Computed values

| Formula | Space group | Case | Functional | Result |
|---|---|---|---|---|
| Li2PbGeO4 | I-42m, tetragonal | - | r2SCAN | net spin moment 0.00 Bohr magnetons per atom |
| lead uranate | Pbcm, orthorhombic | - | r2SCAN | G-modulus 34 GPa; modulus of elasticity 90 GPa |
| ε-lutetium sesquisulfide | - | - | HSE06 | maximum directional lattice thermal conductivity κ_lat at T = 300 K (BTE with HSE06 force constants) 7.31 W/(m K) |
| orthorhombic chromium(III) vanadate | Cmcm, orthorhombic | - | harmonic phonons in HSE06 (as a correction to r²SCAN's, with PBEsol+U's Born charges) | one-dimensional root-mean-square displacement of vanadium at 298 K (HSE06) 0.06 Å; average vibrational frequency of V (HSE06) 430 cm-1 |
| Th2Al2C3(110) surface | Pnnm, orthorhombic | - | PBEsol | E_surf 1.70 J/m2 |
| AgZnGaS3 | C2221, orthorhombic | temperature: 300 | Boltzmann equation in r²SCAN | mean κ_lat at T = 300 K obtained by solving the phonon Boltzmann equation with r2SCAN force constants 2.50 W/(m K); κ_lat along the lowest-conductivity axis (T = 300 K, BTE, r²SCAN) 2.15 W/(m K); highest-to-lowest directional ratio of lattice thermal conductivity κ_l at 300 K obtained by solving the BTE with r2SCAN force constants 1.26; mean fractional phonon linewidth at T = 300 K from r²SCAN Boltzmann transport calculations 2.11 %; coherence fraction κ_C/(κ_P + κ_C) at 300 K from r2SCAN BTE calculations 5.73 % |
| Li2BaMg10 | Fmmm | (100) surface | r2SCAN | vacuum work function 3.10 eV |
| Hf5Si3N(10-10) surface | P63/mcm, hexagonal | - | r2SCAN | E_surf 2.17 J/m2 |
| Cs2HfS3 | Cmcm, orthorhombic | - | HSE06 | net spin moment 0.00 Bohr magnetons per atom |
| Zn2Si2AsP3 | C2 | - | HSE06 | calculated E_g^dir 1.87 eV |
| YSc2Sb | Cmcm, orthorhombic | - | G0W0@r²SCAN | G0W0 electron lifetime at 2 eV 3.3 fs; single-shot GW inelastic MFP of excited electrons at 2 eV 0.7 nm; single-shot GW inelastic MFP of excited electrons at 5 eV 0.2 nm; τ_h at 2 eV (G₀W₀) 3.1 fs; inelastic mean free path (IMFP) of 2 eV holes from G₀W₀ 0.6 nm |
| Cd3ZnTe4 | P-43m, cubic | - | r²SCAN+rVV10, harmonic | lowest r2SCAN vibrational frequency among modes that double the unit cell (negative for an imaginary mode) 28 cm-1; highest Γ-point phonon frequency without LO-TO splitting (r2SCAN) 166 cm-1; lowest zone-centre optical mode frequency calculated with r2SCAN (negative if imaginary) 34 cm-1; first moment of the normalized r2SCAN phonon density of states 107 cm-1; zero-point energy (ZPE) calculated with r2SCAN 20.0 meV/atom; ratio of upper to lower edge energy of the lowest-energy phonon gap with the r2SCAN meta-GGA (taken as 1 if gapless) 1 |
| Zn3Ta2O8 | C2/c | - | Boltzmann equation in r²SCAN | coherence fraction κ_C/(κ_P + κ_C) at 300 K from r2SCAN BTE calculations 6.97 %; highest-to-lowest directional ratio of lattice thermal conductivity κ_l at 300 K obtained by solving the BTE with r2SCAN force constants 1.29; κ_lat along the lowest-conductivity axis (T = 300 K, BTE, r²SCAN) 4.99 W/(m K); r2SCAN average phonon linewidth-to-frequency ratio at 300 K 2.1 %; mean κ_lat at T = 300 K obtained by solving the phonon Boltzmann equation with r2SCAN force constants 5.61 W/(m K) |
| RbInTe2 | I4/mcm, tetragonal | - | G0W0@r²SCAN, with spin-orbit coupling where it matters, averaged at 300 K, over all directions | ⟨m_h*⟩ (G₀W₀) 0.852 m0 |
| CaZrGeO5 | P-1, triclinic | - | DD-r²SCANH with spin-orbit coupling | DD-r²SCANH E_g(min. direct) − E_g(fundamental) 0.00 eV |
| Sc7In3 | Immm, orthorhombic | - | r²SCAN+rVV10 | bulk modulus K 71 GPa |
| MgCd3Te4 | Amm2, orthorhombic | - | r²SCAN+rVV10 | κ_lat along the a axis at 300 K from the phonon Boltzmann equation in r2SCAN 4.15 W/(m K); κ_L along b at 300 K (r2SCAN, phonon BTE) 3.69 W/(m K); c-axis phonon thermal conductivity κ_ph at T = 300 K (Boltzmann transport equation, r²SCAN meta-GGA) 3.93 W/(m K); phonon mean free path at which the normalized cumulative κ_L reaches 0.5 (BTE with r2SCAN, T = 300 K) 106.5 nm; isotropic average of the lattice thermal conductivity tensor at 300 K without isotopic disorder (phonon Boltzmann equation, r2SCAN meta-GGA) 3.97 W/(m K); Γ_4ph/Γ_total of heat-carrying phonons at 300 K (r2SCAN, BTE) 31.0 % |
| cesium metazirconate | Cmcm, orthorhombic | - | PBE0 | E_f -2.51 eV/atom |
| Y4N3 | R-3m, rhombohedral | - | phonons alone in PBEsol, at 300 K | electron mean free path λ (300 K) 13.5 nm |
| BiTeO4 | Cc, monoclinic | - | G0W0 with the Bethe-Salpeter equation (from r²SCAN) | energy of the lowest-lying direct excitonic state at the G₀W₀+BSE level 3.89 eV; lowest singlet exciton binding energy based on G0W0 quasiparticle energies 0.41 eV |
| Ti4SnC3 | P63/mmc, hexagonal | - | r2SCAN | theoretical density 5.76 g/cm³; formation energy with respect to competing phases 1 meV/atom; E_coh 6.51 eV/atom; density of states at the Fermi level 0.33 per eV per atom |
| Sc2GeAs | Cmcm, orthorhombic | - | r²SCAN, from the Fermi surface | mean free-carrier plasma frequency ω_pl 2.91 eV |
| ScNi2In | Fm-3m, cubic | - | PBEsol | V/N 14.8 A^3/atom |
| Zr4GaN2 | Cmcm, orthorhombic | - | r2SCAN | E_f -1.37 eV/atom |